First-principles data

[r²SCAN+rVV10] trigonal SnMoS2Se2 (space group #156), (0001) biaxial strain, ε = -0.75%: unit-cell edge length a = 3.421 Å, unit-cell edge length c = 25.28 Å, crystal density = 5.660 g cm⁻³, average nearest-neighbor distance = 2.552 Å, shortest bond length from S to its first coordination sphere = 2.460 Å, longest S–X distance (X = first-shell neighbor) = 2.560 Å
[PBE] monoclinic Sn2GeSi (space group #6), uniaxial [001] strain of -3%: unit-cell edge length a = 7.548 Å, unit-cell edge length b = 4.348 Å, unit-cell edge length c = 13.75 Å, crystal density = 4.977 g cm⁻³, average nearest-neighbor distance = 2.546 Å, shortest bond length from Ge to its first coordination sphere = 2.447 Å